Simulation summary

[r2SCAN meta-GGA] Ba3Zn2In3 (Cmcm): field gradient Vzz (Zn) = -3.73 ×10²¹ V/m², field gradient's asymmetry (Zn) = 0.58, quadrupole coupling size (Zn) = 11.0 MHz, highest NQR line (Zn) = 3.12 MHz